Formula; Symmetry; Case; Theory; Result; measured
SnAuNi2; Cmcm, No. 63; uniaxial strain ε = -2.4% along [100]; PET-MAD-S 1.6 (machine-learned potential); "strain energy 0.904 meV/atom; uniaxial tensile stress (negative in compression) -0.930 GPa"; -
Pd3In2PCl; R3m; -; SevenNet-l3i5 (machine-learned potential); lowest Γ-point phonon frequency excluding acoustic modes (imaginary reported as negative) 34.46 1/cm; -
HgRu3C; Pm-3m, No. 221; -; DFT (r2SCAN); calculated energy gap 0.00 eV; -
ZrCaNP; R3m, No. 160; -; DFT (LDA); "N(E) within ~0.2 eV of EF 0.168 states/eV per atom; mean Fermi velocity ⟨vF⟩ 5.415 10⁵ m/s"; -
hexagonal tungsten disilicide; -; -; DFT-PBE; ΔHf -0.27 eV atom⁻¹; WSi2 (I4/mmm): formation enthalpy -22.2 kcal/mol (298 K, listed as formation energy)
VWC2; Pmm2, No. 25; +3% equibiaxial strain in (001); DFT-PBEsol; mean atomic volume 10.1 Å^3/atom; -
Ti2LaKO6; I-42m, No. 121; +2% strain along [001], no Poisson relaxation; DFT-PBEsol; "average nearest-neighbor distance ⟨dNN⟩ 2.093 Å; shortest O nearest-neighbour distance 1.959 Å; distance from O to its farthest first-shell neighbor 2.002 Å"; -
Al2LaCaO6; Fm-3m, No. 225; -; DFT (r2SCAN); N(E) within ~0.2 eV of EF 0.481 states/eV per atom; -